r2SCAN+rVV10 run on AgCl(100), 1.81 nm² cell (remark: the whole slab distorted, so it may not be the real surface) finished: highest occupied level of the slab (relative to vacuum) = -6.19 eV, lowest unoccupied level of the slab (relative to vacuum) = -4.42 eV
r2SCAN with HSE06 band edges run on B-tantalum pentoxide in C2/c, interstitial Pt, atoms exchanged with reservoirs of the pure elements (remark: a lower state may be missing; an unsure finite-size correction; not checked against measurements) finished: formation energy with Fermi level in mid gap = 2.21 eV, most stable charge with Fermi level in mid gap = 4 e
HSE06-D3//r2SCAN+rVV10 run on InEt3 adsorbed on hydroxylated wurtzite ZnO(0001), with 5.6 bridging OH per nm², coverage 0.92 per nm², intact (remark: not checked against measurements; the slab has an unscreened polarization field; at best metastable, as a reacted form is lower in r2SCAN+rVV10; a bond of the surface opens) finished: adsorption energy (negative if bound) = -1.88 eV
transition-state theory on r2SCAN+rVV10 run on single Ru atom adsorbed on Ir(111) at a biaxial strain of −3% (remark: not checked against measurements; only a scale, as the barrier is under 3 kT) finished: rate per path of hopping in the easiest direction (400 °C) = 9.8e+10 s⁻¹
PBEsol run on copper substituted for cobalt at the Σ11 (113)[1-10] symmetrical tilt grain boundary in fluorite-structured CoSi2, Γ = 1/0.94 atoms/nm² (remark: not checked against measurements) finished: segregation energy from a substitutional site in bulk CoSi2 (negative if bound) (most stable site) = -0.04 eV
ωB97M-V//ωB97X-D3(BJ) run on gaseous ZnH(NMe2), name: (dimethylamido)hydridozinc (remark: not checked against measurements) finished: vertical ionization energy = 7.73 eV, adiabatic ionization energy = 7.54 eV
PBEsol ΔSCF on r2SCAN+rVV10 geometries run on clean (100)-oriented TiN surface, surface Ti atom (bonded to 5 N, and to Si of the adsorbate; 0.1 Å below the adsorbate-free surface's top heavy atom) beside reacted Si(nPr)Cl3 (split into C3H7Cl2Si (on Ti) and Cl (on Ti)), adsorbed at an areal density of 0.86/nm² (remark: its lab check passed, but had no case like this; other products may be lower) finished: core-level Ti 2p3/2 binding-energy shift (relative to the substrate's own line) = -0.07 eV
RPBE run on Sn substituting for Ru at the Σ3 (112)[1-10] symmetric tilt grain boundary in CsCl-type RuAl, one solute atom per 0.87 nm² (remark: not checked against measurements) finished: segregation energy from a substitutional site in bulk RuAl (negative if bound) (most stable site) = -0.62 eV